GGA-PBEsol predicts that CdZn4S3Te2 (space group Imm2) has an electron band mass of 0.11 mₑ. HSE06+D3 gives C₁₆H₁₂S₂ (space group P2₁) an electron band mass of 6.34 mₑ. HSE06+D3(BJ) predicts that C₅H₄N₂O₃S₂ (space group P1̄) has an electron band mass of 2.49 mₑ. HSE gives Ba₂PbWO₆ (space group C2/m) (remark: doubtful) an electron band mass of 0.58 mₑ.